Compound	Symmetry	Theory	Surface formation energy [J/m2]
W2TaKTe3(1 0 -1) surface	No. 11	r2SCAN+rVV10	0.3
W2RbO6(3 0 1) surface	No. 51	DFT (r2SCAN)	0.9
Pt3Te(0001) surface	No. 148	r2SCAN+D4	0.4
Hf7Ca2O16(2-1-13) surface	No. 148	DFT (r2SCAN)	1.0